Fe$_2$Co$_3$PtNi$_6$ (Pm), +1% biaxial strain in the (010) plane
functional: optB88-vdW
net magnetic moment μ: 1.18 μB per atom

Sc$_2$FeO$_3$S (P$\bar{6}$m2)
functional: PBE
net magnetic moment μ: 0.55 μB per atom

NdFeO$_3$ (Pm$\bar{3}$m), at 15 GPa
functional: PBE
remark: not the ground state
net magnetic moment μ: 0.63 μB per atom

Li$_2$CdV$_2$O$_7$ (I4/mmm)
functional: r2SCAN
net magnetic moment μ: 0.00 μB per atom

LiCrS$_2$ (C2/m), +1% uniaxial strain along [001], other dimensions held
functional: r2SCAN
net magnetic moment μ: 0.00 μB per atom

NaFeO$_2$ (R$\bar{3}$m), +1.6% uniaxial strain along [0001]
functional: LDA
net magnetic moment μ: 0.25 μB per atom

MnAgK2F6 (Fm-3m, No. 225), lattice fixed to that of Rb2AgMnF6
functional: LDA
net magnetic moment μ: 0.40 μB per atom

Mn$_3$OF$_5$ (P$\bar{1}$), +3% biaxial strain in the (001) plane
functional: PBEsol
remark: not the ground state
net magnetic moment μ: 1.56 μB per atom